Simulation summary

Task: estimate the LDA result for a two-dimensional structure of I<sub>2</sub>S<sub>2</sub>Ti (C2/m) (2 layers thick).
Answer: valence band maximum below the vacuum level 5.97 eV

Q: What does TM give for As substituting for Pd (4-fold site) in Pd2Si (P31m) (1 in 18) (remark: doubtful: it relaxed to a cell whose proportions differ from the given one's by over 8%)?
A: The substitution energy E<sub>sub</sub> is 2.97 eV.

Task: estimate the HSE06 result for the (110) surface plane of intermetallic FeIr<sub>5</sub>In<sub>4</sub> (P4/mmm) (8.5 Å thin film) (remark: doubtful).
Answer: electron work function 4.60 eV

Q: What does HSE06 give for intermetallic ZrAuZn<sub>2</sub> (Cmcm)?
A: The calculated energy gap is 0.00 eV.